Simulation summary

crystal & case & functional & remark & result \\
\hline
gaseous SeMe(iPr) & name: isopropyl(methyl)selenium & B2GP-PLYP-D3(BJ)//ωB97X-D3(BJ) & - & vertical ionization potential 8.07 eV \\
gaseous NbF5(C2H4) & name: (ethylene)pentafluoroniobium & PBE0-D3(BJ)//ωB97X-D3(BJ) & not checked against measurements & vertical ionization potential 11.60 eV; vertical electron affinity 1.10 eV; EA_adiab 2.06 eV; vertical detachment energy of the anion 2.95 eV \\
gaseous Te(NMe2) & name: (dimethylamido)tellurium & B2GP-PLYP-D3(BJ)//ωB97X-D3(BJ) & not checked against measurements & vertical ionization potential 7.38 eV; AIE 7.41 eV; vertical electron affinity 1.08 eV; EA_adiab 1.54 eV; vertical detachment energy of the anion 1.72 eV \\
gaseous SbFBr & name: bromofluoroantimony & PBE0-D3(BJ)//ωB97X-D3(BJ) & not checked against measurements & vertical ionization potential 8.43 eV; AIE 8.35 eV; vertical electron affinity 1.44 eV \\